1. gas-phase ligand exchange between MoO2Cl2 and Si2H6 to form MoH(O)2Cl and SiH3SiH2Cl: ωB97X-D3(BJ) distance between the Mo and Cl atoms of the reacting bond in the first reactant 2.24 Å, Mayer's bond order for the reacting molybdenum-chlorine bond in the first-listed reactant 1.00, Hirshfeld stockholder charge of the first reactant's molybdenum atom 0.89 e, d(Si–H) of the reacting bond in the second reactant 1.49 Å, Si-H Mayer BO (reacting bond, reactant 2) 0.95, Hirshfeld charge of the reacting Si atom in the second reactant 0.2 e
2. clean TiN(100), reaction Ru(tmm)(CO)3 → Ru(tmm)(CO)2* + CO* (Ru(tmm)(CO)3 = tricarbonyl(trimethylenemethane)ruthenium) at a full inhibitor layer of 1-hexyne (bound by BuCCH → C6H9* + ½ H2; 5.6 per nm²), supercell area 1.78 nm², p_gas = 10 Pa: transition-state theory on r2SCAN+rVV10 (remark: not checked against measurements; a higher saddle may lie on the way; a spectator ligand has slipped on or left its metal; an unconfirmed saddle; the inhibitors move aside, over an unknown barrier; with estimated vibrations) log k_b (base 10, backward reaction, s⁻¹) at 250 °C 1.6
3. Cu2O(100) with 5.6 bridging OH per nm² (a model of copper's native oxide), carrying the product of RuCp2 → C10H9Ru* + H* (by C-H scission, and then H2O leaves to the gas, taking the surface's OH with it), reaction Ru(C5H5)(C5H4)* + H2 → RuH(C5H4)* + CpH, 1.43 nm² cell, gas at 10 Pa: transition-state theory on HSE06-D3(BJ)//r2SCAN+rVV10 (remark: not checked against measurements; its electronic state is in doubt; the precursor's own reaction is doubtful) activation energy from the local Arrhenius slope for gaseous product desorption at 250 °C 1.35 eV, log10 k_des (k_des in s⁻¹) for the gaseous product at 250 °C 4.9
4. clean Mo(110) surface, reaction AlMe2(OiPr) → AlMe(OiPr)* + Me* (AlMe2(OiPr) = isopropoxodimethylaluminium), supercell area 1.12 nm², p_gas = 10 Pa: transition-state theory on r2SCAN+rVV10 (remark: this method missed its lab check on sticking probabilities; a higher saddle may lie on the way) log10 of the net rate per site in s⁻¹ at 150 °C, for this reaction in the absence of competing ones 4.4, log10 of the net rate per site in s⁻¹ at 250 °C, for this reaction in the absence of competing ones 4.3, log10 of the net rate per site in s⁻¹ at 350 °C, for this reaction in the absence of competing ones 4.1, log10 of the net rate per site in s⁻¹ at 450 °C, for this reaction in the absence of competing ones 3.8